Calculated properties

TiSnSb (Fddd, No. 70), (010) face, 12.1 Å slab by HSE12 -> E_vac − E_F 4.1 eV
Ca2Mg3Ag (P63/mmc, No. 194), (10-10) face, 15.8 Å slab by r²SCAN+D4 -> E_vac − E_F 3.2 eV
Al8Si (I4/mmm, No. 139), (101) face, 10.8 Å slab by DFT (PBEsol) -> E_vac − E_F 4.3 eV
ScAu (Pm-3m), (110) surface, 4.7 Å film by HSE06 hybrid DFT -> E_vac − E_F 3.8 eV
Au3In2Bi2 (C2/m, No. 12), (001) face, 5.7 Å slab by SG4 -> E_vac − E_F 3.8 eV
TiMo (Pmmn, No. 59), (010) face, 8.9 Å slab by r2SCAN meta-GGA -> E_vac − E_F 4.5 eV
Au5Ag4 (I4/mmm), (100) surface, 17.3 Å film by HSE12s -> E_vac − E_F 4.6 eV
Ti4SbN2S (P-6m2), (11-20) surface, 7.9 Å film by r²SCAN+D3(BJ) -> E_vac − E_F 3.8 eV
LaYAgZn (P4mm), (110) surface, 5.1 Å film by EV93 -> E_vac − E_F 2.6 eV
Co2NiAl3 (P3m1, No. 156), (11-20) face, 5.4 Å slab by r2SCAN meta-GGA -> E_vac − E_F 4.3 eV
LaCoZn (P-62m, No. 189), (10-10) face, 6.1 Å slab by optPBE-vdW -> E_vac − E_F 2.9 eV
TiRu3Al2 (Cmmm, No. 65), (010) face, 6.3 Å slab by DFT-LDA -> E_vac − E_F 4.9 eV